Simulation summary

With PBEsol on r2SCAN geometries, we obtain for the I1 stacking fault on (0001) in InN (space group P63mc) (with 2×10²⁰ free electrons per cm³) (remark: not checked against measurements) a planar fault energy of 32.9 mJ/m².
With PBEsol on r2SCAN geometries, we obtain for the intrinsic stacking fault on (111) in AlSb (space group F-43m) (with 2×10²⁰ free electrons per cm³) (remark: not checked against measurements) a planar fault energy of 21.0 mJ/m².
With DFT (r2SCAN), we obtain for the intrinsic stacking fault on (111) in a random zinc-blende In0.75Al0.25P alloy (without segregation) (remark: this method missed its lab check) an excess energy of the fault per unit area of 19.0 mJ/m².
Calculations on the extrinsic SF on (111) in platinum (Pt) (space group Fm-3m, no. 225) with RPBE on r2SCAN geometries (remark: not checked against measurements) yield a planar fault energy of 281 mJ/m².
Calculations on the growth-type intrinsic stacking fault (I1) on (0001) in gallium arsenide (GaAs) (space group P6_3mc, no. 186) with HSE06 on r2SCAN geometries (remark: not checked against measurements) yield a planar fault energy of -24.8 mJ/m².
With PBEsol on r2SCAN geometries, we obtain for the (111) ISF in iridium (Ir) (space group Fm-3m, no. 225) a planar fault energy of 387 mJ/m².
Calculations on the (110) APB with an in-plane rigid-body translation in gallium nitride (GaN) (space group F-43m, no. 216) with LDA on r2SCAN geometries (remark: not checked against measurements) yield a planar fault energy of 1360 mJ/m².
With LDA on r2SCAN geometries, we obtain for the IDB*-type inversion domain boundary on the (10-10) plane of cadmium sulfide (CdS) (space group P6_3mc, no. 186) (slid off the ideal structure parallel to the fault plane, biaxially compressed by 2% in that plane) (remark: not checked against measurements) a planar fault energy of 139 mJ/m².
With PBEsol on r2SCAN geometries, we obtain for the (111) ISF in silicon (Si) (space group Fd-3m, no. 227) (using a short periodic cell) (remark: the same calculation in r2SCAN missed its lab check on alloys) a planar fault energy of 34.7 mJ/m².
Calculations on the (111) ISF in indium phosphide (InP) (space group F-43m, no. 216) (2% biaxial tensile strain in the plane) with LDA on r2SCAN geometries (remark: not checked against measurements) yield a planar fault energy of 31.6 mJ/m².
With LDA on r2SCAN geometries, we obtain for the superlattice intrinsic stacking fault on (111) in Cu3Pd (space group Pm-3m) (with a shift of 1/3[-1-12]) (remark: the same calculation in r2SCAN missed its lab check) a planar fault energy of -24.0 mJ/m².
Calculations on the I1 stacking fault on (0001) in Os (space group P63/mmc) (under 3% compressive strain along the plane's normal, counting the work against that constant stress) with LDA on r2SCAN geometries (remark: not checked against measurements) yield a planar fault energy of 527 mJ/m².
With DFT (r2SCAN), we obtain for the intrinsic stacking fault on (111) in InAs (space group F-43m) (under 2% tensile biaxial strain in the plane) (remark: not checked against measurements) a planar fault energy of 36.8 mJ/m².
With LDA on r2SCAN geometries, we obtain for the four-layer hexagonal inclusion on (111) in gallium phosphide (GaP) (space group F-43m, no. 216) (for the pair of bounding faces) (remark: not checked against measurements) a planar fault energy of 88.2 mJ/m².
With RPBE on r2SCAN geometries, we obtain for the ISF on (111) in a chemically disordered fcc Cu0.5Au0.5 alloy (no segregation) (remark: the same calculation in r2SCAN missed its lab check) an excess energy of the fault per unit area of 40.4 mJ/m².
With LDA on r2SCAN geometries, we obtain for the growth-type intrinsic stacking fault (I1) on (0001) in zinc oxide (ZnO) (space group P6_3mc, no. 186) (remark: not checked against measurements) a planar fault energy of 25.6 mJ/m².
Calculations on the (110) APB in boron nitride (BN) (space group F-43m, no. 216) (translated parallel to the fault from the ideal position, stretched 2% along both in-plane axes) with HSE06 on r2SCAN geometries (remark: not checked against measurements) yield a planar fault energy of 5769 mJ/m².
Calculations on the coherent twin boundary on (111) in Cu3Au (space group Pm-3m) (under 3% tensile strain along the plane's normal, counting the work against that constant stress) with DFT (r2SCAN) (remark: not checked against measurements) yield a planar fault energy of 20.5 mJ/m².
With RPBE on r2SCAN geometries, we obtain for the (111) coherent twin boundary in aluminum (Al) (space group Fm-3m, no. 225) (normal strain of +3% across the plane (positive = tensile), σ⊥ held at the resulting value and its work included) (remark: not checked against measurements) a planar fault energy of 43.1 mJ/m².
Calculations on the growth-type intrinsic stacking fault (I1) on (0001) in beryllium (Be) (space group P6_3/mmc, no. 194) with LDA on r2SCAN geometries (remark: not checked against measurements) yield a planar fault energy of 230 mJ/m².
With PBEsol on r2SCAN geometries, we obtain for the (110) APB in cadmium telluride (CdTe) (space group F-43m, no. 216) (after in-plane rigid-body translation from the ideal structure, 3% tensile strain normal to the plane, including work against the constant stress) (remark: not checked against measurements) a planar fault energy of 868 mJ/m².
Calculations on the I2 stacking fault on (0001) in zirconium (Zr) (space group P6_3/mmc, no. 194) (compressed by 3% perpendicular to the plane, with the work term for that constant stress included) with LDA on r2SCAN geometries (remark: not checked against measurements) yield a planar fault energy of 160 mJ/m².
Calculations on the (111) coherent twin boundary in boron arsenide (BAs) (space group F-43m, no. 216) (rotation twin, with 10×10²⁰ mobile holes per cubic centimetre) with HSE06 on r2SCAN geometries (remark: not checked against measurements; the cell has little or no gap) yield a planar fault energy of 12.8 mJ/m².
Calculations on the (111) coherent twin boundary in palladium (Pd) (space group Fm-3m, no. 225) with DFT (r2SCAN) (remark: not checked against measurements) yield a planar fault energy of 77.3 mJ/m² and an unrelaxed fault energy of 79.2 mJ/m².